## cubic SnRuMnTi(110) surface (space group F-43m), t_film = 8.7 Å
PBEsol+DMFT results
largest lasting moment of a d shell in the paramagnet: 3.362 μB
largest instantaneous moment of a d shell: 3.530 μB

## hexagonal CoNi3 (space group P6_3/mmc)
PBEsol+DMFT results
largest lasting moment of a d shell in the paramagnet: 1.266 μB
largest instantaneous moment of a d shell: 1.748 μB
mass enhancement of the quasiparticles: 2.567

## Mn2Fe3Co (space group P3m1), Ni substituting for Co, 1 in 6
PBEsol+DMFT results
largest lasting moment of a d shell in the paramagnet: 2.495 μB
largest instantaneous moment of a d shell: 2.988 μB

## TaCo2Al (space group Fm-3m), Sn substituting for Al, 1 in 8
PBEsol+DMFT results
largest lasting moment of a d shell in the paramagnet: 0.491 μB
largest instantaneous moment of a d shell: 1.457 μB

## tetragonal MnTl2BrCl5 (space group I4mm)
PBEsol+DMFT results
largest lasting moment of a d shell in the paramagnet: 3.186 μB
largest instantaneous moment of a d shell: 3.399 μB

## tetragonal AlRh2Ta(110) surface (space group P4/mmm), t_film = 4.1 Å
PBEsol+DMFT results
largest lasting moment of a d shell in the paramagnet: 0.045 μB
largest instantaneous moment of a d shell: 1.208 μB
mass enhancement of the quasiparticles: 1.042

## tetragonal AgV4Te8 (space group I-4m2), sulfur atom occupying a tellurium lattice site (4-fold site), substituted fraction x = 1/16
PBEsol+DMFT results
largest lasting moment of a d shell in the paramagnet: 1.716 μB
largest instantaneous moment of a d shell: 2.415 μB

## rhombohedral AuNi3Sb8 (space group R-3)
PBEsol+DMFT results
largest lasting moment of a d shell in the paramagnet: 0.043 μB
largest instantaneous moment of a d shell: 0.994 μB
mass enhancement of the quasiparticles: 1.088

## orthorhombic Co2Sc7S2 (space group Imm2)
PBEsol+DMFT results
largest lasting moment of a d shell in the paramagnet: 0.070 μB
largest instantaneous moment of a d shell: 1.422 μB
mass enhancement of the quasiparticles: 1.055

## tetragonal Fe7Mn (space group I4/mmm), chromium atom occupying a manganese lattice site, substituted fraction x = 1/4
PBEsol+DMFT results
largest lasting moment of a d shell in the paramagnet: 2.430 μB
largest instantaneous moment of a d shell: 2.967 μB

## tetragonal Ru2MnAs (space group P4/mmm), neutral arsenic on the manganese site, 32-atom host supercell
PBEsol+DMFT results
largest lasting moment of a d shell in the paramagnet: 3.637 μB
largest instantaneous moment of a d shell: 3.790 μB

## trigonal MoAl2Sr3O9 (space group P-3m1), neutral molybdenum on the aluminum site, 45-atom host supercell
PBEsol+DMFT results
largest lasting moment of a d shell in the paramagnet: 0.943 μB
largest instantaneous moment of a d shell: 1.806 μB